[HISS] K₂NaRhF₆ (Fm3̄m), (110) facet, 5.9 Å thick layer: valence band maximum below the vacuum level = 7.50 eV
[LDA] Ge11C (C2), (100) surface, 12.2 Å film: WF = 4.59 eV